Formula  Space group  System  Functional  Remark  Result
cubic perovskite strontium titanium oxide  -  oxygen-site hydrogen (H_O)  r2SCAN with HSE06 band edges  a further charge may be stable; this method missed its lab check  most positive stable charge 1 e; q_min (lowest stable charge state) 0.00 e
zinc-blende gallium(III) arsenide  -  gallium-site silicon (Si_Ga)  HSE06  this method missed its lab check  most positive stable charge 1 e; q_min (lowest stable charge state) 0.00 e
zinc-blende ZnSe  -  oxygen interstitial (O_i)  r2SCAN with HSE06 band edges  a further charge may be stable; a lower state may be missing  most positive stable charge 0.00 e; q_min (lowest stable charge state) -2 e
CuAu-ordered Ga0.5Al0.5As  -  aluminum-site tin (Sn_Al), alloy with an ordered atomic arrangement  r2SCAN with HSE06 band edges  this method missed its lab check  most positive stable charge 1 e; q_min (lowest stable charge state) 0.00 e
alpha-gallia  R-3c  gallium-site niobium (Nb_Ga)  DD-RSH-CAM  a further charge may be stable  most positive stable charge 2 e; q_min (lowest stable charge state) 0.00 e
wurtzite GaN  P63mc  Si on N's site  r2SCAN with HSE06 band edges  a further charge may be stable; this method missed its lab check  most positive stable charge 5 e; q_min (lowest stable charge state) -1 e
β-trisilicon tetranitride  P63/m  silicon-site hafnium (Hf_Si)  HSE06  a further charge may be stable  most positive stable charge 0.00 e
zinc-blende boron nitride  -  boron-site tin (Sn_B)  DD-RSH-CAM  a further charge may be stable; this method missed its lab check  most positive stable charge 1 e; q_min (lowest stable charge state) 0.00 e
wurtzite cadmium(II) selenide  -  cadmium-site molybdenum (Mo_Cd)  r2SCAN+rVV10 with HSE06 band edges  a further charge may be stable  most positive stable charge 2 e; q_min (lowest stable charge state) 0.00 e
tetragonal perovskite barium titanium oxide  -  barium-site magnesium (Mg_Ba)  r2SCAN with HSE06 band edges  the perfect host is probably unstable at 0 K; the carriers may be the host's own; a charge may not be stable; a further charge may be stable  most positive stable charge 2 e
1T-hafnium disulphide  -  fluorine interstitial (F_i)  DD-RSH-CAM  a lower state may be missing; this method missed its lab check  most positive stable charge 1 e; q_min (lowest stable charge state) -1 e
B1 magnesia  -  copper interstitial (Cu_i)  r2SCAN with HSE06 band edges  a lower state may be missing; a further charge may be stable  most positive stable charge 2 e; q_min (lowest stable charge state) 0.00 e